Compound  Space group  Case  Method  Remark  Ionization energy [eV]
monoclinic ordered W0.5Mo0.5O3  Pm, No. 6  2D form, 1-layer slab  HSEsol  doubtful  9.28
tetragonal BaCaAsF  P4/nmm, No. 129  (101) surface plane, 8.4-Å-thick slab  PBEsol+D3(BJ)  doubtful: the cells may differ in a second way, such as a distortion that only some of them made, so their differences needn't come from the stated change  3.44
BeTlCl3  C2/m  (001) surface, 10.5 Å film  r2SCAN  -  7.26
VPtSe4  -  sheet  HSE06  doubtful  5.62